Simulation summary

| Formula | Space group | Case | Method | Remark | Defect formation energy at mid-gap [eV] | Ground-state defect charge for E$_F$ − E$_V$ = E$_g$/2 [e] |
|---|---|---|---|---|---|---|
| ordered In$_{0.125}$Al$_{0.875}$N | Cm | H$_{\mathrm{i}}$ center, ordered alloy, elemental reference states for all atomic chemical potentials | rev-vdW-DF2 with HSE06 band edges | a lower state may be missing; not checked against measurements | 0.86 | 1 |
| YAG (Y$_3$Al$_5$O$_{12}$) | Ia$\bar{3}$d | B$_{\mathrm{i}}$ center, using elemental reference phases for the atomic chemical potentials | rev-vdW-DF2 with HSE06 band edges | a lower state may be missing; an unsure finite-size correction; not checked against measurements | 1.42 | 3 |